Simulation summary

* GaAs (F-43m), As on Ga's site at the antiphase boundary on (110), after sliding sideways from the ideal structure, charge 0: r2SCAN (VASP) Bader charge of As (on the site nearest the fault plane) -0.2 e, shortest As-As distance (on the site nearest the fault plane) 2.441 Å, displacement of As off its site (on the site nearest the fault plane) 1.28 Å, Bader charge of As (far from the fault) 0.2 e, shortest As-As distance (far from the fault) 2.599 Å, displacement of As off its site (far from the fault) 0.00 Å
* CuAu-type GaInAs2, Ti(Ga), In and Ga in alternate (001) planes (the real alloy is mostly random), charge +1, atom: As with 1 Ti at 2.48 Å, 1 Ga at 2.51 Å and 2 In at 2.67 Å, 2.5 Å from the defect: r2SCAN meta-GGA Bader charge of As (ground state) -0.89 e, change in the Bader charge of As (from the perfect crystal) -0.20 e